Calculated properties

compound & space group & theory & remark & formation energy [eV/atom] & observed \\
\hline
Rb2N2F & C2/m & DFT (PBEsol) & - & -1.16 & - \\
TaS2 & P42/mnm & RPA@r2SCAN & - & -1.07 & TaS2 (hexagonal): formation enthalpy = -354 kJ/mol (298 K) \\
monoclinic HgZn$_4$S$_2$Te$_3$ & #8 & r2SCAN meta-GGA & - & -0.58 & - \\
trigonal Al$_4$In$_2$P$_3$As$_3$ & #156 & WC & doubtful: it includes the strain energy of another functional's geometry & -0.40 & - \\
monoclinic Ge$_2$Sn$_2$SeTe$_3$ & #12 & r2SCAN meta-GGA & - & -0.15 & - \\
LaMn2Sn2 & I4/mmm & DFT (PBEsol) & - & -0.22 & - \\
monoclinic SnCu$_4$Ni$_2$Sb$_7$ & #6 & WC & doubtful: it includes the strain energy of another functional's geometry & -0.02 & - \\
tetragonal Pb$_3$ZnIr$_4$Ca$_2$ & #115 & r2SCAN meta-GGA & - & -0.14 & - \\
trigonal Nb$_2$TiS$_2$Se$_4$ & #156 & r2SCAN+D3(BJ) & - & -1.11 & - \\
cubic TlSrO$_3$ & #221 & r2SCAN meta-GGA & - & -1.42 & - \\
trigonal Ta$_3$Si$_5$C$_8$ & #156 & DFT (PBEsol) & - & 0.03 & - \\
rhombohedral Al$_3$CoW$_2$ & #166 & OFR2 & doubtful: it includes the strain energy of another functional's geometry & -0.25 & - \\